Simulation summary

DD-PBE0 on HSE06 geometries gives the Al_Hf–Ta_Hf pair in monoclinic HfO2 (charge +1, spin 1/2, about C1 symmetry, nucleus: Hf with 7 O at 2.03 to 2.28 Å, 2.28 Å from the atom with the most spin) (remark: a lower, rearranged state exists; the isotropic part lacks core polarization) a Hf-177 isotropic HFCC of -14.3 MHz and an axial part (A∥ − A_iso)/2 of the ¹⁷⁷Hf hyperfine tensor of -0.73 MHz.